Calculated properties

1. C11b Ti₂Pd, +1.5% biaxial strain in the (001) plane: DFT (PBEsol) electronic DOS in a window of about ±0.2 eV centered on the Fermi energy 0.617 states/eV per atom, Fermi velocity averaged over the Fermi surface 4.226 10⁵ m/s, orientationally averaged unscreened plasma frequency 4.505 eV, ω_p (basal plane) 4.788 eV, intraband plasma frequency ω_p (E ∥ c) 3.877 eV, ρ_0λ averaged over transport directions 11.24 10⁻¹⁶ Ω m²
2. Ti2CuAg (P4/mmm): EAM (force field) G_H 33.05 GPa, E_Hill 90.18 GPa, elastic constant C11 164.2 GPa, elastic constant C12 67.63 GPa, elastic constant C13 103.3 GPa, elastic constant C33 121.1 GPa